Crystal & Space group & Case & Theory & Remark & Result \\
\hline
the gas-phase dissociation SiEt2 → SiEt + C2H5 & - & - & ωB97M-V//ωB97X-D3(BJ) & not checked against measurements & bond cleavage energy at 0 K 3.03 eV \\
the reaction Al(N(CH3)2)3* → Al(N(CH3)2)2* + N(CH3)2* on Al/Co-terminated CoAl(110) & - & - & rev-vdW-DF2 & this method puts whole depositions too far uphill & ΔE_r (each adsorbed species calculated separately) -0.09 eV \\
V_O point defect at the 180° DW on (010) in o-HfO2 (Pca2_1) & - & with the tetragonal pattern kept and the polar layers in register, at -1% biaxial strain across the polar axis, charge +2, defect at (0.25, 0.25, 0.25) of the non-polar parent's cell, 4-fold O site, one defect per 53 Å² of wall, wall moving with oxygen staying in its cation tetrahedron & r2SCAN on r2SCAN+rVV10 geometries & not checked against measurements & DW migration barrier, defect-free, same wall area 0.235 eV \\
cleavage of adsorbed CH3NC(CH3)(O)NCH3 into a surface-bound N,N'-dimethylacetamidinate ligand and one oxygen adatom on Rh(111) & - & Me-amd: N,N'-dimethylacetamidinate & harmonic transition-state theory on RPBE//rev-vdW-DF2 & - & log10 of the forward rate coefficient in s⁻¹ at 200 °C 8.4; log10 of the forward rate coefficient in s⁻¹ at 300 °C 9.3; log10 of the forward rate coefficient in s⁻¹ at 400 °C 9.9; log10(k_rev/s⁻¹) at 300 °C, per site at unit coverages -4.0 \\
the gas-phase protolysis RhCp(CO)2 + HI → RhI(CO)2 + CpH & - & - & PW6B95-D3(BJ)//ωB97X-D3(BJ) & the same calculation in ωB97M-V missed its lab check on activation energies & ΔH‡(298 K) relative to separated reactants on the singlet surface 83.3 kJ mol⁻¹ \\
vacuum-separated ZrO2 (011) slab containing 8 cation planes and constructed from the non-centrosymmetric orthorhombic structure (space group Pca2_1) & - & polar axis ∥ c, 1 (3 O → 2 N)/38 Å² per face & one-shot HSE06 on r2SCAN+rVV10 orbitals and geometries & not checked against measurements & energy of the parent bulk crystal relative to the bulk monoclinic (P21/c) phase 62.4 meV per cation \\
bare TiN(100) & - & reaction MoOCl4 → MoOCl3* + Cl*, 1.16 nm² cell & optB88-vdW//r2SCAN+rVV10 & r2SCAN+rVV10 missed its lab check on barriers; other bonds change too; the adsorbed molecule has a nearly broken bond & E_TS − E_IS, with the adsorbed state as initial state (IS) 0.55 eV \\
Co (0001), bare & - & reaction CoCp2 → C10H9Co* + H* (by C-H scission; CoCp2 = bis(cyclopentadienyl)cobalt) at a full inhibitor layer of aniline (bound by aniline → C6H6N* + ½ H2; 2.0 per nm²), surface cell area 1.47 nm², p = 10 Pa & transition-state theory on r2SCAN+rVV10 & not checked against measurements; an unconfirmed saddle; its electronic state is in doubt; the inhibitors move aside, over an unknown barrier; with estimated vibrations & decadic logarithm of the reverse reaction rate constant, k in s⁻¹, at 250 °C -1.2 \\
ruthenium–rhodium neutral-atom pair in isolation & - & head-on approach along the lowest potential curve found, at the stated c.m. energy & scalar-relativistic r2SCAN & not checked against measurements & apsis of the collision at 1 eV 1.736 Å; apsis of the collision at 3 eV 1.668 Å; apsis of the collision at 10 eV 1.526 Å; apsis of the collision at 30 eV 1.346 Å; apsis of the collision at 100 eV 1.122 Å; apsis of the collision at 300 eV 0.910 Å \\
gas-phase dissociation SeHEt → SeEt + H & - & - & ωB97M-V//ωB97X-D3(BJ) & not checked against measurements & bond cleavage energy at 0 K 3.16 eV \\
Cl-terminated Si0.5Ge0.5(100)-(2×1) surface with one Cl per dimer atom & - & etch step (*Si)2(*SiCl)GeCl + H(g) → (*Si)2GeHCl + *SiCl• (H• breaking the Ge-Si dimer bond, from the Ge side), Ge site with initial d(Ge–Cl) = 2.16 Å and d(Ge–Si) = 2.40, 2.41, 2.46 Å, 1.22 nm² supercell & rev-vdW-DF2//r2SCAN+rVV10 & not checked against measurements; one random arrangement of the alloy; other bonds change too & reaction energy referenced to the separated reactants -1.58 eV \\
AlN with dual cation substitution by Mg (25%) and Zr (25%) in the layered-hexagonal (h-BN-type) phase, layers held planar & - & fully relaxed, single Al24Mg12Zr12N48 SQS & r2SCAN+rVV10 & not checked against measurements & a-axis length 3.489 Å; c-axis length 4.358 Å \\
hydrogenated amorphous silicon carbonitride (a-SiCN:H, 39 at.% H, Si36N22C28H54 cell) & - & reaction Si-H + H2 → Si-H + H2 of one molecule with one Si-H bond, at one 1.5 Å bond picked as typical, with the attacked Si bonded to 1 H, 1 N and 2 C, and the leaving H to 1 Si, before the molecule comes & r2SCAN+rVV10 & the glass is a bond-switching model & Bader charge on Si at the site of attack 2.83 e; Bader effective charge of the departing H atom -0.68 e \\
bimolecular oxidative-addition reaction between IrCl(CO)2(g) and H2O(g) producing IrH(OH)Cl(CO)2(g) & - & - & PBE0-D3(BJ)//ωB97X-D3(BJ) & the same calculation in ωB97M-V missed its lab check on activation energies & ΔH‡(298 K) relative to separated reactants on the singlet surface 31.4 kJ mol⁻¹ \\
the reaction COOH* → CO2* + H* on Cu(111) & - & - & harmonic transition-state theory on rev-vdW-DF2 & this method missed its lab check on barriers & log10 of the forward rate coefficient in s⁻¹ at 200 °C 2.5; log10 of the forward rate coefficient in s⁻¹ at 300 °C 4.4; log10 of the forward rate coefficient in s⁻¹ at 400 °C 5.8; log10(k_rev/s⁻¹) at 300 °C, per site at unit coverages -2.7 \\
corundum (alumina) & - & C on the O site, charge -2, atom: C with 5 Al at 1.88 to 2.00 Å, part of the defect & r2SCAN & - & ground-state q_Bader(C) -2.93 e \\
amorphous Si3N4 film surface with NH2 and NH site densities of 4.3 and 4.3 nm⁻², respectively & - & reaction [C2H3O2]* + Hf(MeCp)2Me2 → Me* + [C2H3O2]Hf(MeCp)2Me (Hf(MeCp)2Me2 = dimethylbis(methylcyclopentadienyl)hafnium) at a full inhibitor layer of acetic acid (bound by AcOH + NH2* → C2H3O2* + NH3; 4.3 per nm²), less one molecule per cell,, surface cell area 1.16 nm², p = 10 Pa & transition-state theory on rev-vdW-DF2//r2SCAN+rVV10 & not checked against measurements; from a constrained structure, not a true saddle; its edge-sharing tetrahedra may be unusually reactive; one patch of a glass that a learned potential made; the slab has a lower form; with estimated vibrations & decadic logarithm of the reverse reaction rate constant, k in s⁻¹, at 250 °C -10.5; log10 of the reactive uptake coefficient at 250 °C -15.8 \\
I-elimination step cyclo[CH(SiI)CHCHCHCH]* → cyclo[CH(Si)CHCHCHCH]* + I* on a NiSi(111) slab with Ni/Si termination & - & - & harmonic transition-state theory on optB88-vdW//rev-vdW-DF2 & the same calculation in rev-vdW-DF2 missed its lab check on barriers; the surface itself rearranges & log10 of the forward rate coefficient in s⁻¹ at 200 °C 9.9; log10 of the forward rate coefficient in s⁻¹ at 300 °C 10.4; log10 of the forward rate coefficient in s⁻¹ at 400 °C 10.7; log10(k_rev/s⁻¹) at 300 °C, per site at unit coverages 4.1 \\
gas-phase dissociative ionization e⁻ + ZnCl(Me-amd) → Zn(Me-amd)⁺ + Cl + 2 e⁻ & - & Me-amd: N,N'-dimethylacetamidinato & ωB97M-V//ωB97X-D3(BJ) & not checked against measurements & thermodynamic threshold energy at 0 K 11.23 eV \\
PtAl & P213 & free-standing 1.46 nm diameter [111] nanowire, 98 atoms per repeat, as Al49Pt49 & PBEsol on rescaled r2SCAN geometries & this method missed its lab check on elements' work functions & workfunction ϕ 4.68 eV \\
a 4-layer stack of WSi2N4 in AbBcBbA BcCaCcB AbBcBbA BcCaCcB stacking & - & sites lettered from the bottom, anions in capitals & HSE06-D3(BJ) on r2SCAN+rVV10 geometries & not checked against measurements & electrostatic potential offset between vacuum plateaus (top minus bottom) 127.6 mV; perpendicular 2D polarization P_⊥ (positive from bottom to top) 1.130 pC/m \\
MoSi2 (molybdenum disilicide) & I4/mmm, #139 & off-center H_Mo & r2SCAN & not checked against measurements & relative formation energy of H (most stable site = 0) under extreme Mo-rich conditions, at which a native defect forms at no energy cost 6.17 eV; relative formation energy of H (most stable site = 0) under extreme Si-rich conditions, at which a native defect forms at no energy cost 0.00 eV; relative formation energy of H (most stable site = 0) at chemical potentials midway between the two limits 2.29 eV \\
gas-phase protolysis Si(CH3)3(N(CH3)2) + HI → SiI(CH3)2(N(CH3)2) + CH4 & - & - & ωB97M-V//ωB97X-D3(BJ) & - & Δ_rH(298 K) -107.2 kJ mol⁻¹; Gibbs free energy of reaction at 100 °C and 1 bar -102.7 kJ mol⁻¹; Gibbs free energy of reaction at 200 °C and 1 bar -101.2 kJ mol⁻¹; Gibbs free energy of reaction at 300 °C and 1 bar -99.4 kJ mol⁻¹; Gibbs free energy of reaction at 400 °C and 1 bar -97.5 kJ mol⁻¹ \\
the reaction CH2CHCH2* + O* → CH2CCH2* + OH* on Ru(0001) & - & - & optB88-vdW//rev-vdW-DF2 & not checked against measurements & ΔE_r (each adsorbed species calculated separately) 0.58 eV \\
SiOCH model surface of methylated a-SiO2 (2.8 Si-CH3/nm², 1.4 OH/nm²) & - & reaction O-H* + Ru(dmbd)(CO)3 → O-Ru(CO)3(dmbd·H)* (Ru(dmbd)(CO)3 = tricarbonyl(2,3-dimethylbutadiene)ruthenium) at a full inhibitor layer of (dimethylamino)trimethylsilane (bound by SiMe3(NMe2) + H* → SiC3H9* + C2H7N; 0.7 per nm²), cell footprint 1.45 nm² & optB88-vdW//r2SCAN+rVV10 & not checked against measurements; an unconfirmed saddle; one patch of a glass that a learned potential made; the slab may have a lower form & ΔE_TS (vs. separated reactants) 1.02 eV; E_TS − E_IS, with the adsorbed state as initial state (IS) 1.81 eV; transition-state energy difference between the inhibited and uninhibited surfaces (inhibited − uninhibited, each at its best site) 0.72 eV \\
Al3Nb (niobium trialuminide) & I4/mmm, #139 & Al–Nb vacancy pair, D0₂₂ phase & r2SCAN & not checked against measurements; a lower path may exist; uses lower magnetic states in which it wasn't relaxed & ΔV_m (c axis) 2.6 Å^3; Vineyard prefactor of the jump rate, c-axis hop 160 THz; absolute value of the imaginary vibrational frequency at the transition state for the jump along the c axis 2.3 THz \\
O vacancy in a stack of orthorhombic Hf0.5Zr0.5O2 between W(001) electrodes with 6.0 more O per nm² & - & N = 7.5×10¹³ cm⁻², 2.1 Å from the electrode's outermost plane at interface 1, site with 1 W and 2 Zr bonds & HSE06 & one site in one model; not checked against measurements & formation energy at the Fermi energy of the electrode, using the O2 molecule as the chemical potential reference 4.41 eV; O scavenging energy, site to electrode interstitial (negative if favorable) 4.69 eV; segregation energy of this site's O to the nearer interface (negative = segregation favored) 0.53 eV \\
H2PO4⁻ attack on a Ti(OH)3-OTi(OH)3 cluster representing TiO2 with Ti–O bond rupture in aqueous medium & - & pathway with the entering group first bound to the metal, at 1 M etchant with 3 more explicit waters & LC-ωPBE-D3(BJ)/SMD//B3LYP-D4 & this method missed its lab check; includes the metal's uptake of water; the metal may hold too few waters; forms with a further bridge, which can be much lower, were left out & ΔG of INT3 vs. separated reactants (bond intact, new ligand other than H2O on the metal, 25 °C) -19.9 kJ mol⁻¹; ΔG‡ of TS4 (Ti–O bond scission) measured from the separated reactants at 25 °C 4.3 kJ mol⁻¹; Gibbs energy of the fourth intermediate relative to the separated reactants (with the bond whole and a new group other than water on the metal, 25 °C) 2.0 kJ/mol; Gibbs energy at 25 °C of the fifth transition state, in which the titanium–oxygen bond breaks, measured from the separate reactants 5.3 kJ mol⁻¹; G_rel of the product complex (25 °C, reference: infinitely separated reactants) -3.6 kJ mol⁻¹ \\
MoBr4/Si2Cl6/H2 thermal ALD of Mo3Si (dosed in that order) on Si-terminated Mo3Si(110) & - & doses: 10 Pa for 2 s then 100 Pa for 10 s then 100 Pa for 10 s, with 5 s purges & a mean-field microkinetic model on optB88-vdW//rev-vdW-DF2 (worse than guessing on published processes) & this model missed its lab check; growth from the precursor alone may be false; self-limited growth & net per-cycle Mo growth at 200 °C 0.56 atoms/nm²; net per-cycle Si growth at 200 °C 0.18 atoms/nm² \\
W (110), bare & - & reaction Mo(CO)6 → Mo(CO)5* + CO* at a full inhibitor layer of acetylacetone (enol) (bound by Hacac → C5H7O2* + ½ H2; 2.7 per nm²), less one molecule per cell,, cell footprint 1.48 nm² & r2SCAN+rVV10 & - & transition-state Bader charge of the reacting W atom 0.35 e; transition-state Bader charge of the reacting Mo atom 1.25 e; transition-state Bader charge of the reacting C atom 0.16 e \\
amorphous InGaZnO4 & - & O atom (neighbours Ga at 1.90 Å (which has 4 O), Ga at 2.00 Å (5 O), In at 2.11 Å (5 O), Zn at 2.25 Å (5 O)), defect-free, quenched sample 3, 1 eV broadening, energy scale calibrated to ZnO's measured peak & LAK with a full core hole on r2SCAN geometries & not checked against measurements; a learned potential made the glass & oxygen K-edge photoabsorption cross section at peak 1 of 2 1.22 Mb; O K-edge XANES peak height (absolute cross section, 2nd of 2 peaks) 0.83 Mb \\
(Al, Sc)-codoped Pbcn HfO2 with 3.12% Al and 3.12% Sc on the cation sublattice and 1.56% compensating vacancies on the O sublattice & - & fully relaxed, single Hf30AlScO63 SQS & r2SCAN+rVV10 & - & cell volume divided by the number of cation sites 36.15 Å^3 \\